DFT results

Calculations on CsLi2S3H3 in P2_1/m with r2SCAN yield a bulk modulus of 14 GPa.
With r2SCAN, we obtain for the Sm-Cu-Al compound SmCu4Al8 in I4/mmm a bulk modulus of 113 GPa.
With r2SCAN, we obtain for Y5Ni2Te in I4/mcm a bulk modulus of 64 GPa.
With r2SCAN, we obtain for YPd5Te (yttrium palladium telluride) in P4/mmm a bulk modulus of 128 GPa.
With r2SCAN, we obtain for the Ir-Zn compound Ir3Zn in I4/mmm a bulk modulus of 301 GPa.
Calculations on the Pd-Ag-Sn compound PdAgSn4 in P4/mmm with r2SCAN yield a bulk modulus of 73 GPa.
With r2SCAN, we obtain for Ta6NbRu in I4/mmm a bulk modulus of 216 GPa.
With r2SCAN, we obtain for the Ni-Pd compound Ni13Pd2 in P-1 a bulk modulus of 201 GPa.
Calculations on the Y-Ga compound Y2Ga3 in Cmcm with r2SCAN yield a bulk modulus of 77 GPa.
With r2SCAN+rVV10, we obtain for C8H8Br2 in P21/c a bulk modulus of 12 GPa.
Calculations on the Mn-Pt-Sn compound MnPt12Sn3 in P4/mmm with r2SCAN yield a bulk modulus of 222 GPa.
With r2SCAN, we obtain for the Sr-Pt-Sn compound SrPtSn2 in P2_1/m a bulk modulus of 69 GPa.
Calculations on Ga3Sn4 in C2/m with r2SCAN yield a bulk modulus of 55 GPa.
With r2SCAN, we obtain for KAuS5 (potassium gold sulfide) in Ibam a bulk modulus of 16 GPa.
Calculations on Ba8Hf3Sb4O24 in I4/mmm with r2SCAN yield a bulk modulus of 141 GPa.
With r2SCAN+rVV10, we obtain for C26H22N2O10S2 in P-1 a bulk modulus of 18 GPa.